Simulation summary

When the etch step (*Si)2(*SiH)SiH + F2(g) → (*Si)2SiHF + *SiHF (F2 breaking the Si-Si dimer bond; biaxially strained by -2%) on Si(100)-(2×1), with one H on each dimer atom (1.14 nm² cell) is calculated with r2SCAN+rVV10 (remark: the molecule's second half may instead land elsewhere or escape), the shorter formed Si–F bond length, final state is 1.60 Å and the length of the new Si-F bond in the product, longer of two is 1.60 Å.
We ran r2SCAN+rVV10 on the etch step (*O)2SiF(OH) + HF(g) + HF(g) → (*O)2SiF2 + HF(g) + H2O(g) (HF replacing OH, with a second HF as the proton's relay) on hydroxylated (0001) surface of α-quartz SiO2 with 9.7 geminal Si-OH groups per nm² (1.44 nm² cell) and found that its Si–F distance of the newly created bond at the product geometry is 1.58 Å.
When the etch step (*N)2(*NH)SiH + HF(g) → (*N)(*NH)SiHF + *NH (HF breaking the Si-N back bond (to *N)) on β-Si3N4(0001) with 6.0 × 10¹⁴ Si-H and 6.0 × 10¹⁴ NH cm⁻² (1.50 nm² cell) is calculated with r2SCAN+rVV10, the Si–F distance of the newly created bond at the product geometry is 1.61 Å and the N–H distance of the newly created bond at the product geometry is 1.01 Å.